MACE-MPA-0 (machine-learned potential) predicts that a neutral V_{Sr} center in SnHfSr₂O₆ (space group I4/m) (pure-element reservoirs, 30-atom supercell) has a defect formation enthalpy ΔH_f of 8.06 eV.
PBE+D3(BJ) predicts that a neutral Zn_{Hg} center in ZnHg₂Te₃ (space group C2) (pure-element reservoirs, 24-atom supercell) (remark: doubtful: it includes the strain energy of another functional's geometry) has a defect formation enthalpy ΔH_f of -0.32 eV.
PBE gives a neutral Nᵢ center in Cu₂Ir (space group P3̄m1) (in-plane biaxial strain of -1.5%, (0001) orientation (pseudocubic {111}), 27-atom simulation cell, Cu-rich growth conditions) a defect formation enthalpy ΔH_f of 2.33 eV.
PBEsol predicts that a neutral Fᵢ center in CrF₃ (space group R3̄c) (Cr-rich environment, 32 atoms per supercell) has a defect formation enthalpy ΔH_f of 3.55 eV.
LDA predicts that a neutral S-on-Mo antisite in TiMoS4 (space group P-6m2) (24-atom cell, from the pure elements) (remark: doubtful: it includes the strain energy of another functional's geometry) has a defect formation enthalpy ΔH_f of 5.40 eV.
RPBE gives a neutral Si_{Zr} center (4-fold site) in Zr₂HfSiO₈ (space group I4̄) (pure-element reservoirs, 24-atom supercell) (remark: doubtful: it includes the strain energy of another functional's geometry) a defect formation enthalpy ΔH_f of 3.07 eV.
PET-OMAD-S (machine-learned potential) predicts that a neutral Cᵢ center in InSn₃ (space group Pm3̄m) (In-rich environment, 32 atoms per supercell) has a defect formation enthalpy ΔH_f of 3.10 eV.
r2SCAN gives a neutral In_{As} center (next to 4 In) in AlGaIn₂As₄ (space group R3m) (pure-element reservoirs, 32-atom supercell) (remark: doubtful) a defect formation enthalpy ΔH_f of 2.11 eV.
PET-MAD-S 1.6 (machine-learned potential) predicts that a neutral S_{Se} center in a sheet of PbSnSSe (pure-element reservoirs, 36-atom supercell) has a defect formation enthalpy ΔH_f of -0.14 eV.
r2SCAN+rVV10 predicts that a neutral Zn vacancy in Zn2SiO4 (space group I-42d) (28-atom cell, from the pure elements) has a defect formation enthalpy ΔH_f of 7.26 eV.
r2SCAN gives a neutral Inᵢ center in GaIn₅P₆ (space group P3m1) (pure-element reservoirs, 36-atom supercell) (remark: doubtful: it includes the strain energy of another functional's geometry) a defect formation enthalpy ΔH_f of 3.32 eV.
PBEsol predicts that a neutral V_{O} center (4-fold site) in YLaO₃ (space group P3m1) (pure-element reservoirs, 30-atom supercell) (remark: doubtful: it includes the strain energy of another functional's geometry) has a defect formation enthalpy ΔH_f of 6.80 eV.
SevenNet-0 (machine-learned potential) gives a neutral Fᵢ center in ordered GaAs₀.₈Sb₀.₂ (space group Cm) (pure-element reservoirs, 30-atom supercell) a defect formation enthalpy ΔH_f of -1.88 eV.
MACE-MPA-0 (machine-learned potential) gives a neutral Co_{Si} center in orthorhombic Co₂Si (Si-rich environment, 24 atoms per supercell) a defect formation enthalpy ΔH_f of 2.80 eV.
PET-OMat-S (machine-learned potential) predicts that a neutral Sn_{In} center in SnInPd (space group P3m1) (pure-element reservoirs, 27-atom supercell) has a defect formation enthalpy ΔH_f of 0.01 eV.
MACE-MPA-0 (machine-learned potential) gives a neutral V_{Y} center in BiMgYSb (space group P4/nmm) (pure-element reservoirs, 32-atom supercell) a defect formation enthalpy ΔH_f of 1.59 eV.
LDA gives a neutral Al_{Ga} center in Al₂GaScN₄ (space group P3m1) (pure-element reservoirs, 32-atom supercell) (remark: doubtful: it includes the strain energy of another functional's geometry) a defect formation enthalpy ΔH_f of -1.87 eV.
PBE gives a neutral Hᵢ center in rutile MgF₂ (F-rich environment, 24 atoms per supercell) a defect formation enthalpy ΔH_f of 3.14 eV.
PBEsol predicts that a neutral Al_{Pd} center in δ-Al₃Pd₂ (Pd-rich environment, 30 atoms per supercell) has a defect formation enthalpy ΔH_f of 3.35 eV.
PBE+D3(BJ) gives a neutral V_{Ta} center (site 2 of 2) in ReWTa₂S₈ (space group Pmm2) (pure-element reservoirs, 24-atom supercell) a defect formation enthalpy ΔH_f of 7.33 eV.
PBE predicts that a neutral Al-on-Sb antisite (site 1 of 2) in AuAlSb4O12 (space group P2/m) (36-atom cell, from the pure elements) (remark: doubtful) has a defect formation enthalpy ΔH_f of -3.93 eV.
WC predicts that a neutral V_{Al} center (site 2 of 3) in ordered Ga₀.₅Al₁.₅O₃ (space group R3) (pure-element reservoirs, 40-atom supercell) (remark: doubtful: it includes the strain energy of another functional's geometry) has a defect formation enthalpy ΔH_f of 12.20 eV.
rVV10 predicts that a neutral Mo vacancy in WMoSTe3 (space group P3m1) (24-atom cell, from the pure elements) has a defect formation enthalpy ΔH_f of 3.20 eV.
MACE-MPA-0 (machine-learned potential) gives a neutral Oᵢ center in HfMgO₃ (space group R3c) (pure-element reservoirs, 40-atom supercell) a defect formation enthalpy ΔH_f of 1.40 eV.